At the r2SCAN+rVV10 level, AlNbAs2Cl2 (P2/m) shows an average DOS within approximately ±0.2 eV of the Fermi level of 0.436 states/eV per atom.

According to DFT (PBEsol), zinc-blende MgSe (F-43m) has an E_form of -1.21 eV atom⁻¹. As measured, MgSe (rocksalt, Fm-3m) has a formation enthalpy of -272.3 kJ/mol (298 K).